Computed values

When a (110)-oriented ordered Cd₀.₇₅Zn₀.₂₅Se surface (P-43m, no. 215) (Se termination above 2 Cd and, on the other side, CdZnSe₂ termination above Se) is calculated with r²SCAN+rVV10, the mean specific surface energy is 0.48 J/m² and the isotropic part of the mean tensile surface stress is 0.3 N/m.

When the (10-10) surface of Nb4SnC2P (P-6m2) (ending in Sn (out of Nb2Sn) over 2 Nb (out of Nb2P) and 2 C and, on the other side, ending in P (out of Nb2P) over 2 Nb (out of Nb2Sn) and 2 C) is calculated with r2SCAN meta-GGA, the mean specific surface energy is 1.85 J/m² and the isotropic part of the mean tensile surface stress is 2.5 N/m.